Calculated properties

CO2 adsorbed on bare Al(111), coverage 0.91 per nm², intact | vdW-DF2 (remark: the slab relaxes otherwise than in r2SCAN+rVV10; at best metastable, as a reacted form is lower in r2SCAN+rVV10) | shortest O(adsorbate)-Al(surface) bond length 1.86 angstrom
O3 adsorbed on bare α-Al2O3(1-102), coverage 0.82 per nm², intact | r²SCAN+rVV10 (remark: the gap nearly closes, so it's sensitive to the cell and method) | shortest O(adsorbate)-Al(surface) bond length 1.94 angstrom | maximum adsorption-induced O–O bond length change 0.070 angstrom